Computed values

GGA-PBEsol run on hydroxylated α-cristobalite SiO2(101) (single silanols, 4.9 OH/nm²), band of the O-H stretch of weakly hydrogen-bonded OH bonded to Si (the 2nd highest in wavenumber of 3 such; one mode per cell) at the reacting site after the step Hf-O-H* + ZrCl4 → Hf-O-ZrCl3* + HCl (earlier: HfCl4 binds at O-H and loses Cl as HCl, then H2O replaces the grafted group's Cl with OH, releasing HCl (three times)), 1.6 nm² supercell (remark: the product may have lower forms) finished: bond length averaged over the stretching bonds = 0.981 Å
r2SCAN+rVV10 run on amorphous InGaZnO4 with 6.9 OH/nm², band of the O-H stretch of hydrogen-bonded OH bonded to Ga and In (the lower in wavenumber of 2 such; one mode per cell) at the reacting site before the step O-SiH2(NEt2)* + H2O → O-SiH2(OH)* + HNEt2 (earlier: SiH2(NEt2)2 binds at O-H and loses NEt2 as HNEt2), 1.2 nm² supercell (remark: one small patch, and a learned potential made the glass) finished: bond length averaged over the stretching bonds = 0.989 Å, longitudinal Cartesian force constant between the bonded atoms = 37.3 eV/Å², hydrogen-bonded H···N separation = 1.96 Å
r2SCAN+rVV10 run on β-Si3N4(0001) with 6.0 NH2/nm² and 6.0 NH/nm², band of the N-H stretch of hydrogen-bonded NH2 bonded to Si (the lower in wavenumber of 2 such; one mode per cell) at the reacting site before the step N-Hf(NH2)(NMe2)2* + NH3 → N-Hf(NH2)2(NMe2)* + HNMe2 (earlier: Hf(NMe2)4 binds at N-H and loses NMe2 as HNMe2, then NH3 replaces the grafted group's NMe2 with NH2, releasing HNMe2), 1.5 nm² supercell finished: bond length averaged over the stretching bonds = 1.024 Å, longitudinal Cartesian force constant between the bonded atoms = 36.8 eV/Å², hydrogen-bonded H···N separation = 2.08 Å
rev-vdW-DF2 run on Ru(0001), with a quarter layer of O in hcp hollows (2×2), band of the antisymmetric N-C stretch of CH3 bonded to N (the higher in wavenumber of 2 such; 2 modes per cell) at the reacting site after the step Ti(NMe2)4 → Ti(NMe2)3* + NMe2*, 1.0 nm² cell (remark: the product may have lower forms) finished: bond length averaged over the stretching bonds = 1.450 Å
r2SCAN+rVV10 run on clean Si0.25Ge0.75(001) (2 × 1), band of the Si-H stretch of SiH2 bonded to C and Si (2 modes per cell) at the reacting site after the step SiH3CH3(g) → SiH2CH3* + H* (at the two atoms of one dimer (bare Si and bare Si)), 2.5 nm² supercell (remark: the product may have lower forms) finished: bond length averaged over the stretching bonds = 1.489 Å, longitudinal Cartesian force constant between the bonded atoms = 16.1 eV/Å²
GGA-PBEsol run on La2O3(0001) (hexagonal, hydroxylated, 10.0 OH/nm²), band of the O-H stretch of OH bonded to three La (the lower in wavenumber of 2 such; one mode per cell) at the reacting site before the step O-H* + MoO2Cl2 → O-MoO2Cl* + HCl, 1.2 nm² supercell (remark: one of several forms of this termination) finished: bond length averaged over the stretching bonds = 0.975 Å
rev-vdW-DF2 run on clean Al(111) surface, band of the C-C stretch of CH3 bonded to C (mixed with the wag of CH2 bonded to C and Ru; rock of CH2 bonded to C and Ru; the higher in wavenumber of 2 such; one mode per cell) at the reacting site after the step Ru(dmbd)(CO)3 → Ru(dmbd)(CO)2* + CO* (dmbd = 2,3-dimethylbutadiene), 1.1 nm² supercell (remark: the product may have lower forms) finished: bond length averaged over the stretching bonds = 1.502 Å
GGA-PBEsol run on clean Ge(100)-p(2×2) with buckled dimers, band of the C-H stretch of CH3 bonded to N (the higher in wavenumber of 2 such; one mode per cell) at the reacting site after the step Hf(NEtMe)4 → Hf(NEtMe)3* + NEtMe*, 1.3 nm² supercell (remark: another conformer than in r2SCAN+rVV10; the product may have lower forms) finished: bond length averaged over the stretching bonds = 1.115 Å